First-principles data

Compound	Symmetry	System	Theory	Remark	Result
AuIn2Ga	No. 160	-	r2SCAN+SOC	-	DOS within ~0.2 eV of EF 0.345 states/eV per atom; Fermi-surface average of vF 11.01 10⁵ m/s
Pd3Au	No. 25	-	HSE06 hybrid DFT	-	DOS within ~0.2 eV of EF 0.958 states/eV per atom
Hf2ZrGa3	No. 65	+2.25% biaxial strain in the (001) plane	DFT-LDA	-	DOS within ~0.2 eV of EF 0.728 states/eV per atom
Sc4PAsBi2	No. 10	at 0.5 GPa	HSEsol+SOC	-	DOS within ~0.2 eV of EF 0.191 states/eV per atom
molybdenum phosphide	No. 187	+3.6% shear strain between [11-20] and [0001]	optB88-vdW	-	DOS within ~0.2 eV of EF 0.413 states/eV per atom; Fermi-surface average of vF 5.882 10⁵ m/s; strain energy per atom 9.185 meV/atom; shear component of the stress tensor 5.542 GPa
Au5Ag	No. 65	-	DFT-LDA	-	DOS within ~0.2 eV of EF 0.284 states/eV per atom
Zr5Al	No. 65	on the lattice of Zr5In	r2SCAN meta-GGA	doubtful: the average over energy may be far from the value at the Fermi level itself, and can even change the other way	DOS within ~0.2 eV of EF 1.081 states/eV per atom
CaRhNiPb2	No. 119	-	DFT-LDA	-	DOS within ~0.2 eV of EF 0.535 states/eV per atom
Pb4GeSn3	No. 3	-	BEEF-vdW	-	DOS within ~0.2 eV of EF 0.256 states/eV per atom
HfPtSe3Te	No. 156	-0.75% biaxial strain in the (0001) plane	rVV10	-	DOS within ~0.2 eV of EF 0.174 states/eV per atom; strain energy per atom 1.183 meV/atom; mean in-plane normal stress in the tension-positive convention -0.972 GPa
Y2Ni2In	No. 71	-	r2SCAN meta-GGA	-	DOS within ~0.2 eV of EF 0.679 states/eV per atom
ZrZn2Ge	P4/mmm	-	HSE06 hybrid DFT	-	DOS within ~0.2 eV of EF 0.255 states/eV per atom; Fermi-surface average of vF 8.308 10⁵ m/s; polycrystalline shear modulus in the Voigt-Reuss-Hill approximation 64.07 GPa; isotropic Young's modulus in the Voigt–Reuss–Hill (VRH) scheme 160.4 GPa; single-crystal elastic constant C11 205.7 GPa; single-crystal elastic constant C12 76.59 GPa
Sr2CuCoSi2	No. 115	-	HSE12s	-	DOS within ~0.2 eV of EF 0.335 states/eV per atom; spin polarization ratio near the Fermi energy 0.23 %; largest local spin magnetic moment μ_spin 1.934 μB
Au2NiGa	No. 123	-	PBEsol+SOC	-	DOS within ~0.2 eV of EF 0.477 states/eV per atom
Zr2N	No. 164	-	HSE06 hybrid DFT	-	DOS within ~0.2 eV of EF 0.611 states/eV per atom; Fermi-surface average of vF 3.474 10⁵ m/s
Rh2CuAl	No. 123	-	HISS	-	DOS within ~0.2 eV of EF 0.473 states/eV per atom; Fermi-surface average of vF 5.383 10⁵ m/s
PdNiGe	P4/nmm	-	r2SCAN-L	-	DOS within ~0.2 eV of EF 0.171 states/eV per atom
ZrCu2Hg	Fm-3m	on the lattice of ZrCu2Zn	HSE12	-	DOS within ~0.2 eV of EF 0.225 states/eV per atom; Fermi-surface average of vF 7.481 10⁵ m/s
ReTiB2	No. 38	-	r2SCAN+rVV10	-	DOS within ~0.2 eV of EF 0.402 states/eV per atom; Fermi-surface average of vF 4.949 10⁵ m/s
VSe4	No. 124	on the lattice of NbSe4	DFT (PBEsol)	-	DOS within ~0.2 eV of EF 0.339 states/eV per atom
InGa3NAs3	No. 6	-	WC	-	DOS within ~0.2 eV of EF 0.052 states/eV per atom
IrGe	No. 194	on the lattice of IrSn	DFT-LDA	-	DOS within ~0.2 eV of EF 0.503 states/eV per atom; Fermi-surface average of vF 6.020 10⁵ m/s
CrB-type yttrium monosilicide	No. 63	+1.5% biaxial strain in the (100) plane	PBEsol+SOC	-	DOS within ~0.2 eV of EF 0.572 states/eV per atom; Fermi-surface average of vF 4.138 10⁵ m/s
Hg2SnSiBi4	I-4	-	WC	-	DOS within ~0.2 eV of EF 0.185 states/eV per atom